Simulation summary

According to HSE06 on r2SCAN+rVV10 geometries, a freestanding HfO<sub>2</sub> membrane with (010) faces and 6 cation layers, derived from the polar oIII polymorph (Pca2_1) (polar axis ∥ c, biaxial strain ε = -1.5%, uncapped) (remark: not checked against measurements) has a surface formation energy (mean of both faces, relative to the equally strained crystal) of 1.97 J m-2, an energy difference ΔE relative to the undeformed monoclinic (P21/c) bulk crystal of 617.9 meV per cation, an excess energy of the equally strained parent bulk over the zero-strain bulk monoclinic polymorph (P21/c) of 96.0 meV per cation and a magnitude of the vacuum potential step across the slab of 0.00 eV.

At the r2SCAN on r2SCAN+rVV10 geometries level, a freestanding ZrO<sub>2</sub> membrane with (010) faces and 6 cation layers, derived from the polar oIII polymorph (Pca2_1) (polar axis [001], Cl-substituted surfaces, 1 O per 27 Å² on each face exchanged for 2 Cl apiece) (remark: not checked against measurements) shows a surface formation energy (mean of both faces, relative to the crystal and free HCl and H2O at 0 K) of 0.98 J m-2, a relative energy (references: monoclinic P21/c bulk, free HCl and free H<sub>2</sub>O, 0 K) of 324.0 meV per cation, an energy of the uncleaved crystal above the bulk monoclinic phase (space group P21/c) of 50.0 meV per cation, an energy of the exchange reaction between the bare film and HCl, evolving H<sub>2</sub>O, per O replaced by 2 Cl (negative if exothermic) of -1.472 eV and a magnitude of the vacuum potential step across the slab of 0.00 eV.

At the PBEsol on r2SCAN+rVV10 geometries level, a free-standing Hf<sub>0.5</sub>Zr<sub>0.5</sub>O<sub>2</sub> slab (parent phase: antipolar orthorhombic Pbca, orientation: (100), cation layers: 6) (hkl for a 10.0 × 5.2 × 5.1 Å cell, Hf/Zr planes alternating, 1 × (O → NH) per face per 27 Å²) (remark: not checked against measurements) shows a surface formation energy (mean of both faces, relative to the crystal and free NH3 and H2O at 0 K) of 2.58 J m-2, a relative energy (references: monoclinic P21/c bulk, free NH<sub>3</sub> and free H<sub>2</sub>O, 0 K) of 751.2 meV per cation, an energy of the uncleaved crystal above the bulk monoclinic phase (space group P21/c) of 40.9 meV per cation and a surface functionalization energy per O replaced by NH (from the bare film, reactant NH<sub>3</sub>, byproduct H<sub>2</sub>O, negative if downhill) of 1.233 eV.